Calculated properties

Ta2Be17 (R-3m), r2SCAN structure; HSE06; mean Fermi velocity vF 7.18 ×10⁵ m/s
InGaZnO₄ in the amorphous phase, hydroxyl's O at an O vacancy holding two H (charge +2); r²SCAN ΔSCF (remark: a learned potential made the glass; some sites aren't minima in HSE06; some sites include a lasting rearrangement of the glass); 1σ scatter in ΔEB(O 1s) over 15 sites 0.47 eV
the gas-phase dissociation CrO2Cl(NH2) → CrO2(NH2) + Cl; CCSD(T)//ωB97X-D3(BJ) (remark: not checked against measurements; some of this molecule's thresholds have a large triples correction; spin-contaminated); D_0 3.40 eV
gas-phase dissociative electron attachment e⁻ + Me-amd → CH3NC(CH3)N⁻ + CH3, parent molecule: the neutral radical of the N,N'-dimethylacetamidinato ligand; PBE0-D3(BJ)//ωB97X-D3(BJ) (remark: not checked against measurements); thermodynamic threshold energy at 0 K 1.45 eV
wurtzite InN (P6₃mc, hexagonal), Hᵢ, charge state +1, free-carrier scattering neglected, defect concentration 1 × 10²⁰ cm⁻³, directionally averaged; r²SCAN + T-matrix and Boltzmann transport (remark: this method missed its lab check on dopants that give free carriers; the defect's scattering is probably a little low; rough, as an atom is too loosely held to be harmonic); phonon thermal conductivity kph at room temperature for a Casimir length of 20 nm 10.1 W/(m K); phonon thermal conductivity kph at room temperature for a Casimir length of 100 nm 22.4 W/(m K); phonon thermal conductivity kph at room temperature for a Casimir length of 1000 nm 41.5 W/(m K)
amorphous multicomponent oxide with In, Ga and Zn cations in a mole ratio of 3:2:1, O atom (bonded to 3 In and 1 Zn at 2.01 to 2.23 Å), quenched structure 2, no defects; r2SCAN (remark: such values missed their lab check; a learned potential made the glass); ¹⁷O QCC (C_Q) 3.97 MHz; asymmetry parameter of the nuclear quadrupole interaction 0.22
dissociative electron capture by gaseous GeCl(NH₂) to form the GeCl⁻ anion and neutral NH₂; CCSD(T)//ωB97X-D3(BJ) (remark: not checked against measurements); thermodynamic threshold energy at 0 K 2.49 eV
gaseous PtF2, name: platinum difluoride; ωB97M-V//ωB97X-D3(BJ); platinum 5d content of the orbital containing the added electron in the relaxed negative ion 80 %; fluorine 2p content of the orbital containing the added electron in the relaxed negative ion 20 %; r.m.s. radius of the attached electron's orbital in the geometry-optimised anion 1.2 angstrom
Si-Si oxidation by HO₂⁻(aq) at Si(OH)₂-Si (edge of H-passivated Si10 cage, Si(100) cluster model), stepwise oxidative pathway, 1 M etchant, 3 added explicit waters; r²SCAN-D4/SMD//B3LYP-D4 (remark: this method missed its lab check); G_rel of the reactant complex (RC) at 25 °C, with the infinitely separated reactants set to zero -25.2 kJ/mol; G(TS1) − G(separated reactants) for Si–O formation at 25 °C 10.5 kJ/mol; ΔG(separated reactants → intermediate adduct) at 25 °C -3.8 kJ/mol; second transition-state free energy at 25 °C for silicon–oxygen bond formation with hydrogen transfer and cleavage of the Si–Si and O–O bonds, referenced to infinitely separated reactants -22.8 kJ/mol; ΔG of the product complex vs. separated reactants (25 °C) -529.0 kJ/mol
amorphous GaZnO_x (Ga/Zn = 1/5), O atom (of a hydroxyl; neighbours Zn at 1.93 Å (which has 4 O), Zn at 2.06 Å (4 O); H at 0.988 Å; 0.99 Å from the defect) at interstitial H (charge -1; as a hydroxyl; nearest metals Zn at 2.4 Å, Zn at 2.4 Å, Zn at 2.6 Å, Zn at 2.6 Å and Zn at 3.3 Å); LAK on r²SCAN geometries (remark: such values missed their lab check; a learned potential made the glass; it may ionize in a larger cell; metals trap two of the electrons, and in HSE06 such forms are almost never as stable as charge +1; includes a lasting rearrangement of the glass); ¹⁷O QCC (C_Q) -4.82 MHz; asymmetry parameter of the nuclear quadrupole interaction 0.52
diamond cubic Si (Fd3̄m, cubic), Zn_Si, charge 0, spin 1, about C3v symmetry, nucleus: Si with 4 Si at 2.33 to 2.36 Å, 3.95 Å from the atom with the most spin, mean of 3 alike; HSE06 (remark: the ground state is unsure; sensitive to the k-mesh); atomic spin population (Voronoi partitioning) 0.010 electrons; net s-electron spin within the atom's projector augmented-wave sphere -0.001 electrons; spin-up minus spin-down p occupation in the atom's PAW sphere 0.002 electrons; Nd↑ − Nd↓ in the atom's PAW sphere 0.002 electrons
gas-phase formation of IrF₅I and SiH₂FI from IrF₆ and SiH₂I₂ via ligand exchange; transition-state theory with Eckart tunneling on ωB97M-V//ωB97X-D3(BJ) (remark: not checked against measurements; in ωB97M-V at 300 °C it's limited by collisions, so only an upper bound; one step's saddle wasn't found in DFT; overstated, as the saddle lies below the reactants; strong spin-orbit coupling is left out); log10 k_HPL at 100 °C (k in cm³/molecule/s) -9.7; log10 k_HPL at 200 °C (k in cm³/molecule/s) -9.7; log10 k_HPL at 300 °C (k in cm³/molecule/s) -9.6; log10 k_HPL at 400 °C (k in cm³/molecule/s) -9.6
gas-phase reaction InH2(NCO) → InH + HNCO; PBE0-D3(BJ); magnitude of the imaginary frequency at the transition state 1253 1/cm; d(In-H) of the breaking bond in the transition state 1.764 angstrom; d(In-N) of the breaking bond in the transition state 2.351 angstrom; internuclear distance of the partially formed N-H bond in the activated complex 1.526 angstrom
gaseous CrOBr, name: bromooxochromium; ωB97M-V//ωB97X-D3(BJ); energy change of the anion on relaxation from the neutral geometry -0.23 eV
NH_ads + O_ads → OH_ads + N_ads on silicon-terminated PtSi(011) (indexed with b < a < c); rev-vdW-DF2 (remark: not checked against measurements; the surface itself rearranges); ΔEr (each adsorbed species calculated separately) 0.24 eV
amorphous In-Ga-Zn oxide (In:Ga:Zn = 5:1:3), Zn atom (bonded to 4 O; 3.35 Å from the defect) at interstitial H (charge -1; as a hydroxyl; nearest metals Ga at 2.4 Å, In at 2.4 Å, In at 2.7 Å, Ga at 2.9 Å and In at 2.9 Å); r2SCAN (remark: not checked against measurements; a learned potential made the glass; the structure isn't a minimum in HSE06; metals trap two of the electrons, and in HSE06 such forms are almost never as stable as charge +1; includes a lasting rearrangement of the glass; without the cell's charged background, about 0.2 eV higher per unit of positive charge; with the core hole its sign may differ); Zn 1s XPS binding energy shift (initial-state approximation) referenced to the mean of all Zn sites in the defect-free film 0.26 eV; ΔEB(Zn 1s, initial state) with respect to the same site in the defect-free cell 0.17 eV
electron-attachment-induced fragmentation of vapor-phase AlFBr₂ into AlBr₂⁻ and neutral F; ωB97M-V//ωB97X-D3(BJ) (remark: not checked against measurements); thermodynamic threshold energy at 0 K 3.96 eV
missing oxygen atom in amorphous In-Ga-Zn oxide with In, Ga and Zn in the atomic ratio 4:1:1, EF at the CBM, referenced to ½O₂; DD-PBE0 (remark: a learned potential made the glass; not checked against measurements; some of its traps are shallow in r2SCAN, and may ionise in a larger cell); standard deviation of the site-dependent formation energy for the charge state q = 0 0.28 eV
tetragonal (P42/nmc) phase of Hf₀.₅Zr₀.₅O₂ doped with Tb on 12.5% of cation sites, with 3.12% of the O sites vacant for charge compensation, unstressed, disorder represented by a single Hf₁₄Zr₁₄Tb₄O₆₂ quasirandom cell; r²SCAN+rVV10 (remark: the tetragonal cell is distorted, and is tetragonal only on average; nearer to cubic than to tetragonal); average QTAIM atomic charge of Tb 2.22 e; average QTAIM atomic charge of Hf 2.73 e; average QTAIM atomic charge of Zr 2.70 e; average QTAIM atomic charge of O -1.37 e
the reaction Al(CH3CH(CH2)CH3)* + H* → Al* + CH3CH(CH3)CH3* on Al-terminated θ-CuAl2(001); r²SCAN+rVV10//rev-vdW-DF2 (remark: the same calculation in rev-vdW-DF2 missed its lab check; a lower minimum lies just before the saddle); transition-state energy relative to the separately adsorbed reactants 1.43 eV
the gas-phase dissociation IrCl(CO)⁺ → IrCl⁺ + CO; ωB97M-V//ωB97X-D3(BJ) (remark: not checked against measurements); energy change on dissociation at 0 K 2.19 eV
gas-phase dissociative electron attachment e⁻ + InBr3(NHMe2) → InBr2(NHMe2)⁻ + Br; B2GP-PLYP-D3(BJ)//ωB97X-D3(BJ) (remark: not checked against measurements); thermodynamic threshold energy at 0 K 0.80 eV
180° polarization domain wall on the (010) plane of orthorhombic Hf₀.₅Zr₀.₅O₂ (space group No. 29, Pca2_1), with the tetragonal pattern reversed and the polar layers shifted by half a cell, cations ordered in planes that alternate along c, at -1% biaxial strain across the polar axis; r²SCAN+rVV10; average hafnium bond length within a domain 2.135 angstrom; average zirconium bond length within a domain 2.150 angstrom; Hf mean bond length (domain wall) 2.136 angstrom; Zr mean bond length (domain wall) 2.151 angstrom; Hf mean bond length (moving domain wall, transition state) 2.178 angstrom; Zr mean bond length (moving domain wall, transition state) 2.190 angstrom
one Co atom on free-standing monolayer 1H-WS2 with two neighbouring empty S columns, where it lands, in a periodic sheet of 77 atoms; r²SCAN+rVV10; HOMO energy referenced to vacuum at the atom-bearing face -5.23 eV; lowest unoccupied molecular orbital (LUMO) energy with respect to the vacuum on the atom's side of the sheet -4.78 eV
bare Mo(110), ordered monolayer of the thiol C18H38S (R-SH → RS* + ½ H2, R = octadecyl), 4.09 molecules per nm², 2 per cell; rev-vdW-DF2; no. of gauche bonds in tails 0 per cell; mean molecule–substrate bond count 3.5 per molecule; avg. bond length, adsorbate S to substrate Mo 2.52 angstrom
abstraction MoO₂F₂(g) + H(g) → MoO₂F(g) + HF(g); transition-state theory with Eckart tunneling on PBE0-D3(BJ)//ωB97X-D3(BJ) (remark: not checked against measurements); log10 k_HPL at 100 °C (k in cm³/molecule/s) -18.1; log10 k_HPL at 200 °C (k in cm³/molecule/s) -16.6; log10 k_HPL at 300 °C (k in cm³/molecule/s) -15.5; log10 k_HPL at 400 °C (k in cm³/molecule/s) -14.8
solid Zr(C5H4SiMe3)(C7H7) (C5H4SiMe3 has SMILES C[Si](C)(C)c1cc[cH-]c1, C7H7 has SMILES C1=CC=C[CH-]C=C1), P21/c phase, molecular solid, 4 formula units in each primitive cell; PBE0-D4//rev-vdW-DF2 (remark: the same calculation in rev-vdW-DF2 missed its lab check on differences between like compounds; melting and decomposition are ignored; this method overstates metal-organics' vapor pressures, on average over tenfold); log10(p_vap/Pa) at 25 °C 0.1; log10(p_vap/Pa) at 75 °C 2.5; log10(p_vap/Pa) at 125 °C 4.3; log10(p_vap/Pa) at 175 °C 5.6; sublimation temperature at 1 Torr vapor pressure 340 K
the gas-phase dissociative electron attachment e⁻ + VI4 → VI3 + I⁻; r²SCAN-D4//ωB97X-D3(BJ) (remark: not checked against measurements); thermodynamic threshold energy at 0 K -0.88 eV
Ru(101̄5) with adsorbed BO; RPBE//rev-vdW-DF2 (remark: the same calculation in rev-vdW-DF2 missed its lab check); E_form (ref. BH₃(g), H₂O(g), H₂(g)) -2.48 eV
low quartz (SiO₂), Al_Si-Hᵢ, charge +1, spin 1/2, about C1 symmetry, nucleus: O with 2 Si at 1.60 to 1.63 Å, 2.54 Å from the atom with the most spin; DD-PBE0 on HSE06 geometries (remark: HSE06, which gave the structure, may spread the hole too far); ¹⁷O Fermi contact term -15.2 MHz; ¹⁷O axial hyperfine parameter b with A∥ = a + 2b -11.6 MHz; ¹⁷O NQCC -5.19 MHz; atomic spin population (Voronoi partitioning) 0.060 electrons
gas-phase dissociative ionization e⁻ + ZnMe(OAc) → ZnMe + OAc⁺ (rearranged) + 2 e⁻; PBE0-D3(BJ)//ωB97X-D3(BJ) (remark: not checked against measurements); thermodynamic threshold energy at 0 K 12.19 eV
gaseous ReO2⁻, triplet, anion of: rhenium dioxide; ωB97X-D3(BJ); ZPE 0.134 eV